Calculated properties

Q: What does r2SCAN give for an In atom (bonded to 6 O and 1 H; to 6 O without the defect; 2.11 Å from the defect) at an O vacancy with one H 2.3 Å away (charge -1; as H on metal; the missing O was bonded to 1 In and 3 Ga; the metals nearest to the vacant site are Ga at 1.6 Å, Ga at 1.7 Å, Ga at 2.3 Å, In at 2.7 Å and Ga at 3.3 Å) in amorphous indium gallium oxide with an atomic In:Ga ratio of 1:2 (remark: not checked against measurements; a learned potential made the glass; metals trap two of the electrons, and in HSE06 such forms are almost never as stable as charge +1; without the cell's charged background, about 0.2 eV higher per unit of positive charge; with the core hole its sign may differ)?
A: The initial-state In 1s core-level shift (CLS) from the mean In binding energy in the defect-free film is -0.28 eV and the initial-state In 1s core-level shift (CLS) from the same atom's binding energy in the pristine structure is 0.11 eV.

Task: estimate the HSE06 on r2SCAN geometries result for an O atom (bonded to 1 In, 1 Ga and 1 Zn; 3.71 Å from the defect) at interstitial H (charge -1; as H on metal; nearest metals In at 1.8 Å, Ga at 1.9 Å, Ga at 2.3 Å, In at 2.6 Å and Ga at 3.7 Å) in amorphous mixed oxide of indium, gallium and zinc in the atomic proportions 3:2:1 (remark: such values missed their lab check; a learned potential made the glass; usually not the lowest form at this charge; includes a lasting rearrangement of the glass).
Answer: C_Q(¹⁷O) 2.40 MHz

Task: estimate the RPBE//rev-vdW-DF2 result for CH3CH2OH adsorbed on Ru(0001) precovered with 1.3 dmbd per nm² (1.59 nm² cell, dmbd: 2,3-dimethylbutadiene) (remark: the same calculation in rev-vdW-DF2 missed its lab check on clean surfaces).
Answer: energy of adsorption (negative = exothermic) 0.12 eV

Q: What does r2SCAN give for a Ga atom (bonded to 5 O at 1.83 to 2.22 Å) in amorphous mixed oxide of indium, gallium and zinc in the atomic proportions 2:3:1 (quenched, defect-free, sample ID 3) (remark: such values missed their lab check; a learned potential made the glass)?
A: The NQCC C_Q for Ga-71 is -18.5 MHz and the quadrupolar asymmetry is 0.27.

Task: estimate the PBEsol result for the band of the symmetric C-H stretch of CH3 bonded to three Mo (one mode per cell) at the reacting site after the step GaMe3 → GaMe2* + Me* on bare Mo(110) surface (1.1 nm² supercell) (remark: such values missed their lab check in r2SCAN+rVV10; the product may have lower forms).
Answer: harmonic wavenumber 2625 cm⁻¹

Q: What does DD-RSH-CAM give for the H_Te defect in BiSbTe3 [P2/m] (ordered alloy, 2n site, 1 Sb + 2 Bi nearest neighbours at a mean 3.04 Å) (remark: this charge state isn't settled)?
A: The nearest-neighbor H-Sb distance (charge state +1) is 1.76 angstrom, the H off-site displacement, q = +1 is 1.23 angstrom, the nearest-neighbor H-Sb distance (charge state -1) is 1.75 angstrom and the H off-site displacement, q = -1 is 1.28 angstrom.

Q: What does r2SCAN+rVV10 give for a shorted capacitor of wurtzite Al0.86Sc0.14N (0001) between N-ended NbN(111) electrodes (8 cation planes thick, ordered alloy with zigzag chains of the rarer cation, rock-salt NbN strained to fit the film, single domain, planes counted from the interface that the polarization points away from) (remark: not checked against measurements; an electrode reconstructed; an interface reacted)?
A: The N(E_F) in cation plane 7 is 0.00067 per eV per cation and the N(E_F) in cation plane 8 is 0.0032 per eV per cation.

Task: estimate the r2SCAN+rVV10 result for a shorted capacitor of polar (Pca21) ZrO2 (111) between Ru(0001) electrodes (6 cation planes thick, hcp Ru strained to fit the film, abrupt single-domain model, polarization counted from cubic fluorite, polarized from bottom to top, with one O vacancy just above cation plane 5 from the bottom (by its place in the cubic fluorite), on a site that is fourfold in the bulk, one per 46 Å², neutral cell, planes counted from the interface that the polarization points away from) (remark: not checked against measurements).
Answer: layer-resolved out-of-plane cation–anion polar shift (cation layer 1) 0.13 angstrom, layer-resolved out-of-plane cation–anion polar shift (cation layer 2) 0.15 angstrom, layer-resolved out-of-plane cation–anion polar shift (cation layer 3) 0.15 angstrom, layer-resolved out-of-plane cation–anion polar shift (cation layer 4) 0.16 angstrom, layer-resolved out-of-plane cation–anion polar shift (cation layer 5) 0.15 angstrom and layer-resolved out-of-plane cation–anion polar shift (cation layer 6) 0.46 angstrom

Task: estimate the r2SCAN result for Be migration by the interstitial mechanism in W2C [P-31m] (remark: not checked against measurements).
Answer: activation energy for migration within the (001) plane 2.11 eV, migration energy for three-dimensional diffusion 2.65 eV and transition-state solution energy of Be, highest saddle, vs. elemental bulk Be 3.79 eV

Q: What does PBEsol on HSE06 geometries give for the Os_Si defect in β-Si3N4 (charge -1, spin 1/2, about Cs symmetry, nucleus: Si with 4 N at 1.66 to 1.75 Å, 3.09 Å from the atom with the most spin, mean of 2 alike) (remark: the isotropic part lacks core polarization)?
A: The A_iso(²⁹Si) is -39.5 MHz and the axial component b of the ²⁹Si hyperfine tensor (A∥ = a + 2b) is -1.78 MHz.

Task: estimate the r2SCAN+rVV10 result for the reaction Sn-O + HF → Sn-F + H-O of one molecule with one Sn-O bond in amorphous phase of ZnSnO3 (final state for a typical Sn–O bond (1.96 Å), Sn coordinated by 5 O, leaving O coordinated by 1 Sn and 2 Zn, angles to the bond 110° and 112°) (remark: a learned potential made the glass; other bonds change too; the molecule falls apart with no barrier; the attacked bond doesn't fully break).
Answer: Sn–O distance (attacked atom to leaving atom) 2.06 angstrom, distance between the attacked Sn and the F of the molecule 1.99 angstrom, interatomic distance between the reacting molecule's F and the migrating H 3.35 angstrom and internuclear distance r from the migrating H to the leaving-group O 0.99 angstrom

Task: estimate the HSE06 ΔSCF on r2SCAN+rVV10 geometries result for a P atom (bonded to 3 O and C) of intact adsorbed BuPO3H2 on a-SiO2 (4.1 F/nm²) (areal coverage of 0.69 per square nanometer) (remark: not checked against measurements; one small patch, and a learned potential made the glass; the surface is metastable, as it has a lower form).
Answer: core-level P 2p3/2 binding-energy shift (relative to P bonded to 3 O and C in gaseous BuPO3H2) 1.69 eV

Q: What does r2SCAN give for an O atom (bonded to 2 In and 2 Zn; 3.54 Å from the defect) at an O vacancy with one H 3.4 Å away (charge -1; as H on metal; the missing O was bonded to 3 In and 1 Zn; the metals nearest to the vacant site are In at 1.7 Å, In at 2.0 Å, In at 2.4 Å, In at 2.5 Å and Zn at 3.7 Å) in amorphous indium zinc oxide with an atomic In:Zn ratio of 5:1 (remark: not checked against measurements; a learned potential made the glass; the structure isn't a minimum in HSE06; it may ionize in a larger cell; metals trap two of the electrons, and in HSE06 such forms are almost never as stable as charge +1; without the cell's charged background, about 0.2 eV higher per unit of positive charge; with the core hole its sign may differ)?
A: The initial-state O 1s core-level shift (CLS) from the mean O binding energy in the defect-free film is 0.40 eV and the initial-state O 1s core-level shift (CLS) from the same atom's binding energy in the pristine structure is -0.10 eV.

Q: What does r2SCAN on r2SCAN+rVV10 geometries give for an O atom (bonded to C; one of 3 alike) of intact adsorbed dicobalt hexacarbonyl tert-butylacetylene on clean (0001)-oriented α-Al2O3 surface (areal coverage of 0.73 per square nanometer) (remark: a bond of the surface opens)?
A: The ground-state Bader charge of O is -1.14 e and the highest minus lowest initial-state O 1s core-level shift (CLS) among like atoms is 0.11 eV.

Q: What does rev-vdW-DF2 give for the band of the rock of CH3 bonded to C (mixed with the C-C stretch of CH3 bonded to C; the highest in wavenumber of 3 such; one mode per cell) at the reacting site before the step O-SiH2(NHtBu)* + H2O → O-SiH2(OH)* + tBuNH2 (earlier: SiH2(NHtBu)2 binds at O-H and loses NHtBu as tBuNH2) on a-InGaZnO4 with 6.9 surface OH sites per nm² (1.2 nm² supercell) (remark: not checked against measurements; one small patch, and a learned potential made the glass)?
A: The absolute IR intensity A per cell (E-field perpendicular to the surface) is 0.1 km/mol.

Q: What does r2SCAN give for a Zn atom (bonded to 5 O; 2.43 Å from the defect) at interstitial H (charge +1; as a hydroxyl; nearest metals Zn at 2.3 Å, Zn at 2.4 Å, Zn at 2.5 Å, Ga at 2.8 Å and Zn at 2.8 Å) in amorphous mixed oxide of indium, gallium and zinc in the atomic proportions 1:3:6 (remark: such values missed their lab check; a learned potential made the glass)?
A: The nuclear quadrupole coupling constant C_Q of ⁶⁷Zn is -20.4 MHz and the quadrupolar asymmetry is 0.46.